{"compound": "Cu", "space_group": "Fm-3m", "system": "Si_Cu-N_i pair, supercell, N_sites = 108", "method": "RPBE on rescaled r2SCAN geometries", "remark": "not checked against measurements; only an order of magnitude, with no vibrational entropy", "equilibrium log₁₀[c_pair/(c1 c2)] in dilute solution at 100 °C (c1 and c2 for unpaired atoms, all concentrations per host atom)": 7.6, "equilibrium log₁₀[c_pair/(c1 c2)] in dilute solution at 400 °C (c1 and c2 for unpaired atoms, all concentrations per host atom)": 4.6}
{"compound": "underdense amorphous InGaZnO4 of density 5.24 g/cm³", "system": "In atom (bonded to 5 O at 2.10 to 2.25 Å), defect-free quenched configuration #1", "method": "r2SCAN meta-GGA", "remark": "such values missed their lab check, which had only other elements; a learned potential made the glass", "nuclear quadrupole interaction constant C_Q(¹¹⁵In) [MHz]": 227, "quadrupole asymmetry parameter η": 0.51}
{"compound": "dissociative electron attachment to gas-phase SiH2(OH) yielding SiH(OH)⁻ + H", "method": "PBE0-D3(BJ)//ωB97X-D3(BJ)", "remark": "not checked against measurements", "thermochemical reaction threshold ΔE(0 K) [eV]": 1.98}
{"compound": "the gas-phase abstraction B(CH3)3 + H → B(CH2)(CH3)2 + H2", "method": "PW6B95-D3(BJ)//ωB97X-D3(BJ)", "298 K reaction enthalpy [kJ/mol]": -32.4}
{"compound": "methylated amorphous SiO2 (a model of SiOCH), with 2.8 Si-CH3 and 1.4 OH per nm², carrying the product of O-H* + Ru(cymene)(chd) → O-Ru(cymene)(chd·H)*", "system": "reaction Ru(cymene)(chd·H)* + H2 → RuH(cymene)* + chd·H2, surface cell area 1.45 nm², p = 10 Pa", "method": "transition-state theory on ωB97M-V//r2SCAN+rVV10", "remark": "not checked against measurements; a higher saddle may lie on the way; a lower path may exist; one patch of a glass that a learned potential made; the slab may have a lower form", "Ea(from adsorbed state, 250 °C) in the Arrhenius rate law [eV]": 0.77, "log10 of the first-order rate constant for reaction of the adsorbed species, in s⁻¹, at 250 °C": 4.2, "log10(k_−1/s⁻¹) for the reverse step at 250 °C": 6.0, "log10 of the fraction of impinging molecules that react at 250 °C": -8.6}
{"compound": "the reaction Ti(CH3CH(CH3)O)N* → TiN* + CH3CH(CH3)O* on N/Ti-terminated TiN(100)", "method": "optB88-vdW//rev-vdW-DF2", "remark": "the same calculation in rev-vdW-DF2 missed its lab check", "Ea from the adsorbed reactant [eV]": 1.61}
{"compound": "interstitial metal atom, Al, in a-SiN:H with hydrogen concentration of 20 at.%", "system": "EF halfway between the valence and conduction band edges", "method": "r2SCAN meta-GGA", "remark": "not checked against measurements; the glass is a bond-switching model; the guest binds to a flaw of the glass in some cells", "charge state with the lowest formation energy [e]": 1}
{"compound": "mono-H-terminated Si(100)-(2×1) (one H bonded to each dimer atom)", "system": "etch step (*Si)2(*SiH)SnF + HF(g) + H2O(g) → (*Si)(*SiH)SnF2 + *SiH + H2O(g) (HF breaking the Sn-Si back bond, with H2O as the proton's relay; Sn in place of the reacting Si atom), 1.18 nm² surface cell", "method": "r2SCAN+rVV10", "remark": "this method missed its lab check on barriers", "activation energy Ea, referenced to the adsorbed state [eV]": 1.52, "transition state energy with respect to the separated reactants [eV]": 0.38, "reverse barrier height referenced to the adsorbed products [eV]": 1.05}
{"compound": "CuAl2", "space_group": "I4/mcm", "system": "iron on the copper site (FeCu)", "method": "r2SCAN meta-GGA", "remark": "not checked against measurements", "heat of solution of iron (references: bulk Fe and bulk Cu) [eV]": 0.27}
{"compound": "4H-SiC", "system": "tantalum on the carbon site (TaC), Wyckoff 2a site, 4-fold coordinated by Si, mean neighbour distance 1.89 Å", "method": "G0W0@r2SCAN + r2SCAN relaxation energies", "remark": "spin-orbit coupling matters here, and is left out; less sure for a partly filled d or f shell; the host's gap may be too narrow; not converged with the cell's size; not checked against measurements", "(2+/1+) defect level above the top of the valence band [eV]": 1.36}
{"compound": "scission of surface-bound W(C2H4)F5 into surface-bound WF5 and C2H4 on W(110)", "method": "r2SCAN+rVV10//rev-vdW-DF2", "remark": "this method puts whole depositions too far uphill; a bond is so stretched that an adsorbate may be little more than its pieces", "energy of reaction with all species adsorbed separately [eV]": -1.22}
{"compound": "free pair of neutral technetium and lutetium atoms", "system": "unrestricted formalism, lowest electronic state obtained", "method": "scalar-relativistic r2SCAN", "N↑ − N↓ at 0.35 Å separation": 2, "N↑ − N↓ at 0.45 Å separation": 0.00, "N↑ − N↓ at 0.5 Å separation": 0.00, "N↑ − N↓ at 0.6 Å separation": 0.00, "N↑ − N↓ at 0.7 Å separation": 0.00, "N↑ − N↓ at 0.8 Å separation": 0.00}
{"compound": "gaseous ethanol (EtOH)", "system": "C atom (bonded to 3 H and C), single molecule in vacuum", "method": "PBEsol ΔSCF on r2SCAN+rVV10 geometries", "C 1s binding energy (referenced to the vacuum level, calibrated to one measured line) [eV]": 290.77, "C 1s binding energy shift relative to C bonded to 4 H in gas-phase CH4 [eV]": -0.07}
{"compound": "the gas-phase reaction SiEtF3 → SiF3 + Et", "method": "PBE0-D3(BJ)", "length of the Si-C bond to the dissociating ligand before dissociation [Å]": 1.834, "Wiberg-Mayer bond order to the leaving group (total)": 0.85, "relaxed force constant of the dissociating bond [N/m]": 323, "total Bader charge of the departing ligand in the reactant complex [e]": -0.65, "vertical bond dissociation energy, electronic energy only [kJ/mol]": 441}
{"compound": "single Al atom on free-standing monolayer 1H-WS2 with a V_WS6 vacancy complex (one W and its six S neighbours missing)", "method": "r2SCAN+rVV10", "remark": "this method missed its lab check; the empty opening is metastable", "E_bind at the most favourable binding site, free-atom reference, positive when bound [eV]": 7.26, "formation energy at the most stable site, referenced to bulk Al [eV]": -3.53, "energy at the most stable site relative to an adatom on the pristine sheet [eV]": -6.18}
{"compound": "SnF4(001)", "system": "reaction Sn(acac)3* + F* + Sn(acac)2(g) → Sn(acac)4* + SnF(acac)(g) at a top Sn atom (originally bonded to 6 F), 1.65 nm² surface cell", "method": "r2SCAN+rVV10", "remark": "not checked against measurements; a state is an ion pair, not a neutral adsorbed molecule; a state may be metastable; crowded by its periodic images", "energy change on ligand uptake [eV]": 0.04}
{"compound": "gas-phase ion-pair formation e⁻ + AlMeEt → AlMe⁺ + C2H5⁻ + e⁻", "method": "r2SCAN-D4//ωB97X-D3(BJ)", "remark": "not checked against measurements", "thermochemical reaction threshold ΔE(0 K) [eV]": 9.72}
{"compound": "gas-phase ion-pair formation e⁻ + SeHMe → SeMe⁺ + H⁻ + e⁻", "method": "ωB97M-V//ωB97X-D3(BJ)", "remark": "not checked against measurements", "thermochemical reaction threshold ΔE(0 K) [eV]": 11.21}
{"compound": "hydroxylated α-Al2O3(0001), with 15.3 bridging OH per nm²", "system": "reaction O-H* + Mo(NtBu)2(NMe2)2 → O-Mo(NtBu)2(NMe2)* + HNMe2 (first ligand exchange), 1.37 nm² cell", "method": "RPBE//r2SCAN+rVV10", "remark": "r2SCAN+rVV10 missed its lab check on barriers; includes a rearrangement after desorption", "overall energy barrier including desorption (largest rise from any state to a later one) [eV]": 2.41}
{"compound": "reaction Mo(N(CH3)2)2* + H* → Mo(N(CH3)2)* + HN(CH3)2* on Mo(111)", "method": "rev-vdW-DF2", "remark": "this method missed its lab check; a lower minimum lies just before the saddle", "activation barrier with respect to the separately adsorbed reactants [eV]": 1.47}
{"compound": "amorphous In-Ga-O with In:Ga = 1:2", "system": "O atom (bonded to 1 In and 2 Ga; 2.72 Å from the defect) at an O vacancy holding two H (charge +2; as one H on metal and a hydroxyl; the missing O was bonded to 1 In and 2 Ga; nearest metals Ga at 1.8 Å, In at 2.1 Å, Ga at 2.2 Å, In at 3.3 Å and Ga at 3.6 Å)", "method": "LAK on r2SCAN geometries", "remark": "such values missed their lab check; a learned potential made the glass; the structure isn't a minimum in HSE06", "electric quadrupole coupling constant C_Q of the O-17 nucleus [MHz]": 4.73}
{"compound": "B20 CoSi", "space_group": "P213", "system": "indium on the silicon site (InSi)", "method": "r2SCAN meta-GGA", "remark": "not checked against measurements", "trace of the relaxation volume tensor [Å³]": 10.1, "slope of the defect formation energy versus biaxial strain in the (001) plane (tensile positive) [meV/%]": -192, "∂E_form/∂ε for [100] uniaxial loading with free lateral relaxation, tensile strain positive [meV/%]": -69}
{"compound": "free pair of neutral lithium and oxygen atoms", "system": "energetically most favorable electronic state identified", "method": "scalar-relativistic r2SCAN", "energy of the highest occupied orbital at an internuclear distance of 0.25 Å [eV]": -2.90, "energy of the highest occupied orbital at an internuclear distance of 0.3 Å [eV]": -3.12, "energy of the highest occupied orbital at an internuclear distance of 0.35 Å [eV]": -3.32, "energy of the highest occupied orbital at an internuclear distance of 0.4 Å [eV]": -3.48, "energy of the highest occupied orbital at an internuclear distance of 0.45 Å [eV]": -3.59, "energy of the highest occupied orbital at an internuclear distance of 0.5 Å [eV]": -3.66}
{"compound": "Ir on Pt's site beside a vacancy of Se in free-standing monolayer 1T-PtSe2", "method": "HSE06 hybrid DFT", "remark": "depends on the cell's size; not checked against measurements", "E_bind (neutral pair from neutral constituents, energy cost of separating the pair) [eV]": 0.48}